DFT results

Within DFT-PBEsol, a neutral Ru monovacancy (V_Ru) in monoclinic FeRuSr₂O₆ (space group No. 12) (calculated in a cell of 40 atoms) (remark: doubtful: the moment doesn't fit the electron count, so bands are partly filled on this k-mesh) is found to have a mean density of states in a window of roughly ±0.4 eV centred on E_F of 0.416 states/eV per atom, a spin polarization near the Fermi level of 30.81 %, a net spin magnetic moment per cell of 18.27 μ_B and a largest single-site spin moment (m_max) of 2.525 μ_B.

A neutral N monovacancy (V_N) (next to 3 Nb and 3 Ta) in hexagonal ordered Ta₀.₆Nb₀.₄N (space group No. 187) (calculated in a cell of 40 atoms) was studied in DFT-r2SCAN, where its mean density of states in a window of roughly ±0.4 eV centred on E_F equals 0.172 states/eV per atom.

A neutral Cu-on-Ru antisite (Cu_Ru) in tetragonal Zn₄Cu₃Ru (space group No. 123) (calculated in a cell of 32 atoms) was studied in DFT-PBEsol, where its mean density of states in a window of roughly ±0.4 eV centred on E_F equals 0.368 states/eV per atom.

Within DFT-r2SCAN, a neutral Rh vacancy in CrIr2Rh (space group P4/mmm) (32-atom cell) is found to have a mean density of states in a window of roughly ±0.4 eV centred on E_F of 0.884 states/eV per atom, a spin polarization near the Fermi level of 25.13 % and a largest single-site spin moment (m_max) of 2.599 μ_B.

A neutral Pd monovacancy (V_Pd) in monoclinic Zn₇Pd₂Zr₃ (space group No. 12) (calculated in a cell of 36 atoms) was studied in r²SCAN+rVV10+SOC, where its mean density of states in a window of roughly ±0.4 eV centred on E_F equals 0.757 states/eV per atom.

hexagonal VS (space group No. 187) was studied in DFT-PBEsol, where its mean density of states in a window of roughly ±0.4 eV centred on E_F equals 0.679 states/eV per atom.

Within DFT-PBEsol, Pd on the Ni site (Pd_Ni) in orthorhombic Cu₂NiO₄ (space group No. 70) (1 out of 4) is found to have a mean density of states in a window of roughly ±0.4 eV centred on E_F of 0.633 states/eV per atom, a spin polarization near the Fermi level of -15.32 %, a net spin magnetic moment per cell of 6.696 μ_B and a largest single-site spin moment (m_max) of 1.378 μ_B.

Within HISS, a neutral Pd vacancy (11-fold site) in YPd5Si (space group P4/mmm) (28-atom cell) is found to have a mean density of states in a window of roughly ±0.4 eV centred on E_F of 0.143 states/eV per atom.

Within DFT-r2SCAN, rhombohedral Ni₉Lu₂Mg (space group No. 160) is found to have a mean density of states in a window of roughly ±0.4 eV centred on E_F of 0.823 states/eV per atom, a spin polarization near the Fermi level of -40.48 %, a polycrystalline shear modulus in the Voigt-Reuss-Hill approximation of 70.82 GPa, a VRH Young's modulus of 184.4 GPa, an elastic stiffness c11 of 253.5 GPa and an elastic stiffness c12 of 117.1 GPa.

A neutral Ni vacancy (6-fold site) in AgNi5Te8 (space group I-4m2) (28-atom cell) was studied in SCAN+rVV10, where its mean density of states in a window of roughly ±0.4 eV centred on E_F equals 0.621 states/eV per atom.

Within DFT-HSE06, a neutral P monovacancy (V_P) in tetragonal SnSr₄P (space group No. 123) (calculated in a cell of 24 atoms) is found to have a mean density of states in a window of roughly ±0.4 eV centred on E_F of 0.423 states/eV per atom.

tetragonal Al₃CuPt₂ (space group No. 115) was studied in DFT-HSE06, where its mean density of states in a window of roughly ±0.4 eV centred on E_F equals 0.318 states/eV per atom.

Within v2-sregTM, Ta on the Ti site (Ta_Ti) in tetragonal PdTiMg (space group No. 129) (1 out of 8) is found to have a mean density of states in a window of roughly ±0.4 eV centred on E_F of 0.566 states/eV per atom.

Zr4Ag4Si3Ge5 (space group I4mm) was studied in SOGGA, where its mean density of states in a window of roughly ±0.4 eV centred on E_F equals 0.401 states/eV per atom.

Within AM05, a neutral Ta monovacancy (V_Ta) in tetragonal Ir₉Ta₂Zr (space group No. 123) (calculated in a cell of 24 atoms) is found to have a mean density of states in a window of roughly ±0.4 eV centred on E_F of 0.760 states/eV per atom.

Within DFT-r2SCAN, Hf substituting for Ti in La3TiSb5 (space group P63/mcm) (1 in 4) (remark: doubtful) is found to have a mean density of states in a window of roughly ±0.4 eV centred on E_F of 0.303 states/eV per atom.

Within DFT (LDA), Ag on the Ir site (Ag_Ir) in tetragonal AlGaIr₄Fe₂ (space group No. 123) (1 out of 16) is found to have a mean density of states in a window of roughly ±0.4 eV centred on E_F of 0.839 states/eV per atom, a spin polarization near the Fermi level of -56.60 %, a net spin magnetic moment per cell of 31.26 μ_B and a largest single-site spin moment (m_max) of 2.937 μ_B.

P substituting for C (next to 6 Zr) in Hf3Zr3C2N4 (space group P3m1) (1 in 6) was studied in rMS-RPBEl, where its mean density of states in a window of roughly ±0.4 eV centred on E_F equals 0.268 states/eV per atom.

Cu on the Ag site (Cu_Ag) in orthorhombic AgRh₂Y₅ (space group No. 69) (1 out of 4) was studied in DFT-PBEsol, where its mean density of states in a window of roughly ±0.4 eV centred on E_F equals 0.911 states/eV per atom.

Within DFT-r2SCAN, a neutral B interstitial defect (Bᵢ) in triclinic Ga₅Rh₂ (space group No. 2) (calculated in a cell of 28 atoms) is found to have a mean density of states in a window of roughly ±0.4 eV centred on E_F of 0.249 states/eV per atom.

A neutral Ta-on-Ti antisite (Ta_Ti) (next to 6 Ta, 4 Ti and 4 W) in monoclinic W₂Ta₅Ti₅ (space group No. 12) (calculated in a cell of 36 atoms) was studied in DFT-r2SCAN, where its mean density of states in a window of roughly ±0.4 eV centred on E_F equals 1.260 states/eV per atom.

Pd on the Si site (Pd_Si) in Mn5Si3-type Y₅Si₃ (1 out of 12) was studied in DFT-PBEsol, where its mean density of states in a window of roughly ±0.4 eV centred on E_F equals 0.751 states/eV per atom.

Cu substituting for Pt (site 2 of 3) in Sr2Pt4Zn3Al (space group P-4m2) (12.5% Cu) was studied in vdW-DF3-opt2, where its mean density of states in a window of roughly ±0.4 eV centred on E_F equals 0.394 states/eV per atom.

orthorhombic Ni₃WMo₂P₃ (space group No. 38) was studied in DFT-r2SCAN, where its mean density of states in a window of roughly ±0.4 eV centred on E_F equals 0.604 states/eV per atom and its mixing enthalpy with respect to P-62m WNiP and P-62m MoNiP equals -2.417 meV/atom.